Computed values

Calculations on the reaction WF6 → WF5* + F* at a full inhibitor layer of (dimethylamino)trimethylsilane (bound by SiMe3(NMe2) + H* → SiC3H9* + C2H7N; 2.8 per nm²), less one molecule per cell, on amorphous SiO2 with 4.1 OH per nm² (1.45 nm² cell) with HSE06-D3(BJ)//r2SCAN+rVV10 (remark: not checked against measurements; an unconfirmed saddle; one patch of a glass that a learned potential made; the slab has a lower form) yield a transition-state energy (relative to the separated reactants) of 0.33 eV, an activation barrier (from the adsorbed state) of 0.80 eV and a shift of the transition-state energy by the inhibitor (inhibited less uninhibited surface, each at its best site) of -0.11 eV.

Calculations on the reaction Ru(EtCp)2 → C14H17Ru* + H* (by C-H scission; Ru(EtCp)2 = bis(ethylcyclopentadienyl)ruthenium) at a full inhibitor layer of hexafluoroacetylacetone (enol) (bound by Hhfac → C5HO2F6* + ½ H2; 2.7 per nm²), less one molecule per cell, on bare Cu(111) (1.48 nm² cell) with r2SCAN+rVV10 (remark: not checked against measurements; an unconfirmed saddle; the inhibitors move aside, over an unknown barrier) yield a transition-state energy (relative to the separated reactants) of 0.29 eV, an activation barrier (from the adsorbed state) of 1.72 eV and a shift of the transition-state energy by the inhibitor (inhibited less uninhibited surface, each at its best site) of 0.33 eV.

Calculations on the reaction N-H* + Ru(dmpd)2 → N-Ru(dmpd)* + Hdmpd (Ru(dmpd)2 = bis(2,4-dimethylpentadienyl)ruthenium) at a full inhibitor layer of acetylacetone (enol) (bound by Hacac + NH2* → C5H7O2* + NH3; 3.4 per nm²) on a-Si3N4 with an areal density of 4.3 per nm² for NH2 and 4.3 per nm² for NH (A = 1.16 nm² per cell) with ωB97M-V//r2SCAN+rVV10 (remark: not checked against measurements; from a constrained structure, not a true saddle; its edge-sharing tetrahedra may be unusually reactive; one patch of a glass that a learned potential made; the slab has a lower form) yield a transition-state energy (relative to the separated reactants) of 9.31 eV, an activation barrier (from the adsorbed state) of 10.11 eV and a shift of the transition-state energy by the inhibitor (inhibited less uninhibited surface, each at its best site) of 8.73 eV.

Calculations on the reaction Ru(EtCp)2 → C14H17Ru* + H* (by C-H scission; Ru(EtCp)2 = bis(ethylcyclopentadienyl)ruthenium) at a full inhibitor layer of isopropanol (bound by iPrOH → C3H7O* + ½ H2; 3.8 per nm²), less one molecule per cell, on bare Ru(0001) slab (A = 1.57 nm² per cell) with optB88-vdW//r2SCAN+rVV10 (remark: not checked against measurements; a lower path may exist; the inhibitors move aside, over an unknown barrier; the top may be a constrained point on the way into the layer) yield a transition-state energy (relative to the separated reactants) of 0.83 eV, an activation barrier (from the adsorbed state) of 1.57 eV and a shift of the transition-state energy by the inhibitor (inhibited less uninhibited surface, each at its best site) of 2.51 eV.

With optB88-vdW//r2SCAN+rVV10, we obtain for the reaction [C6H6N]* + MoCp2H2 → H* + [C6H6N]MoH(C5H5)2 (MoCp2H2 = bis(cyclopentadienyl)dihydridomolybdenum) at a full inhibitor layer of aniline (bound by aniline + OH* → C6H6N* + H2O; 4.5 per nm²), less one molecule per cell, on OH-terminated amorphous Al2O3 (7.2 OH nm⁻²) (A = 1.11 nm² per cell) (remark: not checked against measurements; from a constrained structure, not a true saddle; one patch of a glass that a learned potential made; the slab has a lower form) a transition-state energy (relative to the separated reactants) of 2.07 eV and an activation barrier (from the adsorbed state) of 2.90 eV.

With r2SCAN+rVV10, we obtain for the reaction HfCl4 → HfCl3* + Cl* at a full inhibitor layer of bis(dimethylamino)dimethylsilane (bound by SiMe2(NMe2)2 → SiC4H12N* + C2H6N*; 1.3 per nm²), less one molecule per cell, on bare W(110) (1.48 nm² cell) (remark: not checked against measurements) a transition-state energy (relative to the separated reactants) of -2.75 eV, an activation barrier (from the adsorbed state) of 0.20 eV, a shift of the transition-state energy by the inhibitor (inhibited less uninhibited surface, each at its best site) of 0.27 eV and a reaction energy (from the separated reactants to the adsorbed products) of -2.85 eV.

With HSE06-D3(BJ)//r2SCAN+rVV10, we obtain for the reaction BuSH → SBu* + H* (by S-H scission; BuSH = butanethiol) on amorphous HfO2 surface with 6.7 F atoms per nm² (A = 1.19 nm² per cell) (remark: r2SCAN+rVV10 missed its lab check on barriers; one patch of a glass that a learned potential made; the slab has a lower form) a transition-state energy (relative to the separated reactants) of -0.71 eV.

With optB88-vdW//r2SCAN+rVV10, we obtain for the reaction MoO2Cl2 → MoO2Cl* + Cl* at a full inhibitor layer of butanal (bound by butanal → C4H7O* + ½ H2; 5.9 per nm²), less one molecule per cell, on bare Mo(110) slab (A = 1.54 nm² per cell) (remark: not checked against measurements; the top may be a constrained point on the way into the layer) a transition-state energy (relative to the separated reactants) of -0.83 eV.